DFT results

We ran vdW-DF-cx on I substituting for S (site 1 of 3) in TaMoS3Se (space group P3m1) (1 in 12) (remark: doubtful: it includes the strain energy of another functional's geometry) and found that its substitution energy is 0.45 eV.